formula  system  method  remark  result
a-InGaZnO (In:Ga:Zn = 1:1:2)  O atom (bonded to 1 In and 2 Zn; 3.11 Å from the defect) at an O vacancy holding one H (charge +1; as H on metal; the missing O was bonded to 1 In and 3 Zn; nearest metals Zn at 1.8 Å, In at 2.1 Å, Zn at 2.3 Å, Zn at 2.5 Å and Zn at 3.6 Å)  LAK on r2SCAN geometries  such values missed their lab check; a learned potential made the glass  quadrupole coupling C_Q of ¹⁷O 4.44 MHz
amorphous gallium-zinc oxide (1:1 Ga:Zn)  O atom (bonded to 1 Ga and 3 Zn; 2.96 Å from the defect) at an O vacancy (charge +2; the missing O was bonded to 1 Ga and 3 Zn; nearest metals Ga at 2.1 Å, Zn at 2.2 Å, Zn at 2.2 Å, Zn at 2.2 Å and Ga at 3.0 Å)  DFT-r2SCAN  such values missed their lab check; a learned potential made the glass; includes a lasting rearrangement of the glass; the sign means little, as η is near 1  quadrupole coupling C_Q of ¹⁷O -1.88 MHz; field-gradient asymmetry η 0.92
a-InGaZnO (In:Ga:Zn = 2:1:2)  O atom (bonded to 1 In, 1 Ga and 2 Zn; 3.11 Å from the defect) at interstitial H (charge -1; as H on metal; nearest metals Zn at 1.6 Å, Ga at 1.8 Å, In at 3.0 Å, Zn at 3.5 Å and In at 3.5 Å)  DFT-r2SCAN  such values missed their lab check; a learned potential made the glass; usually not the lowest form at this charge; includes a lasting rearrangement of the glass  quadrupole coupling C_Q of ¹⁷O -1.65 MHz; field-gradient asymmetry η 0.36
amorphous In-Ga-Zn oxide (In:Ga:Zn = 1:1:4)  O atom (bonded to 1 In, 1 Ga and 2 Zn at 1.94 to 2.11 Å), defect-free, quenched sample 1  r2SCAN with semicore states  such values missed their lab check; a learned potential made the glass  quadrupole coupling C_Q of ¹⁷O 2.55 MHz
amorphous indium-zinc oxide (1:3 In:Zn)  O atom (bonded to 1 In and 3 Zn at 1.98 to 2.20 Å), no defects, quench #2  HSE06 on r2SCAN geometries  such values missed their lab check; a learned potential made the glass  quadrupole coupling C_Q of ¹⁷O -4.63 MHz
a-InGaZnO (In:Ga:Zn = 3:1:2)  O atom (bonded to 2 In and 2 Zn; 3.40 Å from the defect) at an O vacancy (charge 0; the missing O was bonded to 2 In and 1 Ga; nearest metals In at 1.7 Å, In at 2.3 Å, Ga at 2.4 Å, Ga at 3.1 Å and Zn at 3.5 Å)  HSE06 on r2SCAN geometries  such values missed their lab check; a learned potential made the glass; it may ionize in a larger cell; the sign means little, as η is near 1  quadrupole coupling C_Q of ¹⁷O 2.17 MHz
amorphous In-Ga-Zn oxide (In:Ga:Zn = 2:1:1)  O atom (bonded to 3 In and 1 Ga; 3.36 Å from the defect) at an O vacancy (charge 0; the missing O was bonded to 3 In and 1 Zn; nearest metals Zn at 1.8 Å, In at 1.9 Å, In at 2.1 Å, In at 2.2 Å and In at 3.6 Å)  LAK on r2SCAN geometries  such values missed their lab check; a learned potential made the glass; includes a lasting rearrangement of the glass  quadrupole coupling C_Q of ¹⁷O -2.58 MHz
a-InGaZnO (In:Ga:Zn = 1:4:1)  O atom (bonded to 1 In and 2 Ga at 1.87 to 2.15 Å), no defects, quench #2  HSE06 on r2SCAN geometries  such values missed their lab check; a learned potential made the glass  quadrupole coupling C_Q of ¹⁷O 5.69 MHz
low-density non-crystalline InGaZnO4 (mass density 4.75 g/cm³)  O atom (bonded to 2 In and 1 Zn; 3.43 Å from the defect) at interstitial H (charge +1; as a hydroxyl; nearest metals Zn at 2.5 Å, In at 2.6 Å, Ga at 2.6 Å, Zn at 2.6 Å and Zn at 2.8 Å)  LAK on r2SCAN geometries  such values missed their lab check; a learned potential made the glass; includes a lasting rearrangement of the glass  quadrupole coupling C_Q of ¹⁷O 4.43 MHz
amorphous In-Ga oxide (In:Ga = 1:1)  O atom (bonded to 3 In; 2.68 Å from the defect) at an O vacancy holding one H (charge +1; as H on metal; the missing O was bonded to 4 In; nearest metals In at 2.2 Å, In at 2.3 Å, In at 2.4 Å, In at 2.5 Å and In at 3.7 Å)  LAK on r2SCAN geometries  such values missed their lab check; a learned potential made the glass  quadrupole coupling C_Q of ¹⁷O 4.13 MHz
amorphous gallium-zinc oxide (5:1 Ga:Zn)  O atom (of a hydroxyl; neighbours Ga at 1.89 Å (which has 5 O), Ga at 1.94 Å (3 O); H at 0.970 Å; 0.97 Å from the defect) at interstitial H (charge -1; as a hydroxyl; nearest metals Ga at 2.4 Å, Ga at 2.4 Å, Zn at 2.9 Å, Ga at 2.9 Å and Ga at 3.3 Å)  HSE06 on r2SCAN geometries  such values missed their lab check; a learned potential made the glass; metals trap two of the electrons, and in HSE06 such forms are almost never as stable as charge +1  quadrupole coupling C_Q of ¹⁷O 7.98 MHz; field-gradient asymmetry η 0.73
amorphous Ga2O3  O atom (bonded to 3 Ga; 3.63 Å from the defect) at an O vacancy (charge +2; the missing O was bonded to 3 Ga; nearest metals Ga at 2.2 Å, Ga at 2.4 Å, Ga at 2.7 Å, Ga at 3.4 Å and Ga at 3.5 Å)  HSE06 on r2SCAN geometries  such values missed their lab check; a learned potential made the glass  quadrupole coupling C_Q of ¹⁷O 5.41 MHz
amorphous In2O3  O atom (bonded to 4 In; 3.25 Å from the defect) at an O vacancy (charge 0; the missing O was bonded to 3 In; nearest metals In at 1.5 Å, In at 1.8 Å, In at 3.0 Å, In at 3.6 Å and In at 3.7 Å)  DFT-r2SCAN  such values missed their lab check; a learned potential made the glass; the sign means little, as η is near 1  quadrupole coupling C_Q of ¹⁷O 2.40 MHz; field-gradient asymmetry η 0.96
a-InGaZnO (In:Ga:Zn = 4:2:3)  O atom (bonded to 1 In, 1 Ga and 1 Zn at 1.82 to 2.23 Å), no defects, quench #2  r2SCAN with semicore states  such values missed their lab check; a learned potential made the glass; the sign means little, as η is near 1  quadrupole coupling C_Q of ¹⁷O -4.77 MHz
a-InGaZnO (In:Ga:Zn = 1:3:6)  O atom (bonded to 1 In, 1 Ga and 1 Zn; 3.62 Å from the defect) at interstitial H (charge -1; as H on metal; nearest metals Ga at 1.6 Å, Ga at 2.3 Å, Zn at 2.6 Å, Zn at 3.1 Å and Zn at 3.3 Å)  HSE06 on r2SCAN geometries  such values missed their lab check; a learned potential made the glass; usually not the lowest form at this charge  quadrupole coupling C_Q of ¹⁷O 5.35 MHz
amorphous In-Ga-Zn oxide (In:Ga:Zn = 5:1:6)  O atom (bonded to 2 In and 2 Zn; 2.78 Å from the defect) at interstitial H (charge +1; as a hydroxyl; nearest metals Zn at 2.4 Å, Zn at 2.5 Å, In at 2.5 Å, Zn at 2.5 Å and Ga at 2.6 Å)  LAK on r2SCAN geometries  such values missed their lab check; a learned potential made the glass  quadrupole coupling C_Q of ¹⁷O 1.21 MHz